First-principles data

* rhombohedral ordered W0.75Mo0.25 in R-3m: r2SCAN atomic volume 15.9 Å³/atom
* hexagonal AuTlGe in P6_3mc: r2SCAN (remark: doubtful: it includes the strain energy of another functional's geometry) E_f 0.17 eV/atom
* tetragonal Fe2Co3Pt3 in P-4m2: MACE-MPA-0 (machine-learned potential) atomic volume 13.3 Å³/atom
* W2S3Se in P-6m2, P-6m2 order with 20% unlike pairs: rev-vdW-DF2 ΔE vs. P3m1 order 0.674 meV per atom